According to r2SCAN, UTcC2 (#62) has a magnetisation of 0.26 T and a spin polarisation at Fermi level of 62 %.
At the r2SCAN level, TiCo2Sn2 (Pmmn) shows a magnetisation of 0.096 T and a spin polarisation at Fermi level of 23 %.
According to r²SCAN+U, Fe3V2W(PO4)6 (R3) has a magnetisation of 0.11 T.
According to r2SCAN, WCrB (#51) has a magnetisation of 0.16 T and a spin polarisation at Fermi level of -32 %.
At the r²SCAN+rVV10 level, Eu2PBr (#166) shows a magnetisation of 1.44 T and a spin polarisation at Fermi level of 96 %.
According to r2SCAN, GdCoSnH2 (#194) has a magnetisation of 1.34 T and a spin polarisation at Fermi level of -24 %.
At the r2SCAN level, ordered LaIn0.75Ga0.25 (#25) shows a magnetisation of 0.025 T and a spin polarisation at Fermi level of 28 %.
According to r²SCAN+U, BaSr2Cu3O6 (#123) has a magnetisation of 0.024 T and a spin polarisation at Fermi level of -69 %.
At the r²SCAN+rVV10 level, Ba6P2SBr2 (#12) shows a magnetisation of 0.025 T and a spin polarisation at Fermi level of -19 %.
At the r2SCAN level, CrMnFeGa (I-4m2) shows a magnetisation of 0.48 T and a spin polarisation at Fermi level of -41 %.
According to r²SCAN+rVV10, TlNpSnSe3 (P21/m) has a magnetisation of 0.26 T.
At the r2SCAN level, LiPuZrS4 (#74) shows a magnetisation of 0.35 T and a spin polarisation at Fermi level of 90 %.